formula & space group & case & method & remark & A$_{iso}$(¹³C) [MHz] & anisotropic ¹³C HFC A$_{aniso}$ (A∥ = A$_{iso}$ + 2A_aniso) [MHz] & Voronoi atomic spin population ρ [electrons] \\
\hline
cubic diamond (C) & - & $\mathrm{Ge_{C}}$–$\mathrm{B_{C}}$ complex, charge 0, spin 1/2, about C3v symmetry, nucleus: C with 1 B at 1.54 Å and 3 C at 1.54 Å, 1.54 Å from the atom with the most spin, mean of 3 alike & PBEsol on HSE06 geometries & - & 0.06 & 4.84 & 0.036 \\
3C-SiC & F-43m & interstitial Si, 3C polytype, charge +3, spin 1/2, about C3v symmetry, nucleus: C with 5 Si at 1.82 to 2.02 Å, 1.82 Å from the atom with the most spin & PBEsol on HSE06 geometries & the cell is far too small for this state & 56.3 & 0.08 & 0.009 \\